Q: What does GGA-PBEsol give for Sc₂S₂Se in Immm, orthorhombic?
A: The ε(0) is 20.8.